Calculated properties

Mn5Si3 (space group P63/mcm, no. 193), +1% biaxial strain in the (0001) plane | r²SCAN | strain perpendicular to the (0001) plane: -0.563 %
Nb2V3Fe (space group R-3m, no. 166), -1.6% biaxial strain in the (0001) plane | r²SCAN | strain perpendicular to the (0001) plane: 1.756 %
Hf6NO (space group P-3, no. 147), +1% biaxial strain in the (0001) plane | r²SCAN | strain perpendicular to the (0001) plane: -0.698 %
Fe2Co2Pd3 (space group R3m, no. 160), +1.6% biaxial strain in the (0001) plane | PBEsol | strain perpendicular to the (0001) plane: -1.479 %
TiSe2 (space group P63mc, no. 186), +0.8% biaxial strain in the (0001) plane | r²SCAN+D3(BJ) | strain perpendicular to the (0001) plane: -0.457 %
AgF2H (space group R-3m, no. 166), +1% biaxial strain in the (0001) plane | PBEsol | strain perpendicular to the (0001) plane: -1.367 %
Sn2PtS3Se3 (space group P3m1, no. 156), +1.6% biaxial strain in the (0001) plane | HSE06+D3 | strain perpendicular to the (0001) plane: -1.843 %
AlGa4NP4 (space group R3m, no. 160), -3% biaxial strain in the (0001) plane | HSE06 | strain perpendicular to the (0001) plane: 1.411 %
BaLa2Ir (space group R-3m, no. 166), -1% biaxial strain in the (0001) plane | r²SCAN | strain perpendicular to the (0001) plane: 0.590 %
Li3N (space group P6/mmm, no. 191), +2.4% biaxial strain in the (0001) plane | PBEsol | strain perpendicular to the (0001) plane: -0.231 %
MgCu7S5Se3 (space group P3m1, no. 156), +1.5% biaxial strain in the (0001) plane | r²SCAN | strain perpendicular to the (0001) plane: -1.585 %
LiNbO3-type MgTiO3 (space group R3c, no. 161), +1% biaxial strain in the (0001) plane | HSE06 | strain perpendicular to the (0001) plane: -0.654 %
Mg2LaAs2 (space group P-3m1, no. 164), +1.5% biaxial strain in the (0001) plane | r²SCAN | strain perpendicular to the (0001) plane: -1.169 %
SiSb4Te7 (space group P-3m1, no. 164), -1.2% biaxial strain in the (0001) plane | r²SCAN+rVV10 | strain perpendicular to the (0001) plane: 1.267 %
AlGa3AsSb3 (space group P3m1, no. 156), -2% biaxial strain in the (0001) plane | r²SCAN | strain perpendicular to the (0001) plane: 0.787 %
Ba3Sc2HfO9 (space group P-3m1, no. 164), +0.5% biaxial strain in the (0001) plane | r²SCAN | strain perpendicular to the (0001) plane: -0.418 %